Computed values

We ran r2SCAN on a neutral vacancy on the Ca sublattice (VCa) in orthorhombic Ca6Au5Ge in Cmmm (8n site at (0, 0.33, 0.25), Ca-rich conditions) and found that its E_form is 2.2 eV.
When a neutral vacancy on the N sublattice (VN) in cubic Zr3Zn3N in Fd-3m (N-rich) is calculated with r2SCAN, the E_form is 4.4 eV.